First-principles data

Compound; Symmetry; Theory; V/N [Å^3/atom]
Ru2CsO5F; Imma, No. 74; r2SCAN; 14.7
ZrNI; P21/m, No. 11; r2SCAN+D3; 23.8
Ca5SnBr6; C2/m; r2SCAN+rVV10; 32.5
CsMgBr3; P63/mmc; r2SCAN+rVV10; 31.8
NaMnFeAs2; P42/mmc; r2SCAN; 20.4
NbO2I; Pnma; r2SCAN+rVV10; 19.3
ZrPtSe2S2; P-3m1, No. 164; r2SCAN+rVV10; 22.4
Mg5Pb2Se7; R-3m, No. 166; r2SCAN+rVV10; 22.7